DFT results

Calculations on MgZr4SnC2 in No. 187 with r²SCAN yield a Fermi-level DOS including spin-orbit effects of 0.44 per eV per atom.
With r2SCAN+U, we obtain for La2BiNiO6 in No. 14 a Fermi-level DOS including spin-orbit effects of 0.08 per eV per atom.
Calculations on Au3Ge in No. 25 with r²SCAN yield a Fermi-level DOS including spin-orbit effects of 0.36 per eV per atom.
With r²SCAN, we obtain for CoIrZnAl in F-43m a Fermi-level DOS including spin-orbit effects of 0.23 per eV per atom and a cohesive energy Ec including the spin-orbit interaction of 4.48 eV/atom.
Calculations on LaZrBi3 in No. 57 with r2SCAN+rVV10 yield a Fermi-level DOS including spin-orbit effects of 0.44 per eV per atom.
With r2SCAN+rVV10, we obtain for Li3Sr2HgSb4 in No. 115 a Fermi-level DOS including spin-orbit effects of 0.08 per eV per atom.
Calculations on FePdAu in No. 12 with r²SCAN yield a Fermi-level DOS including spin-orbit effects of 0.46 per eV per atom.
Calculations on SrPt3Ge in No. 63 with r²SCAN yield a Fermi-level DOS including spin-orbit effects of 0.22 per eV per atom.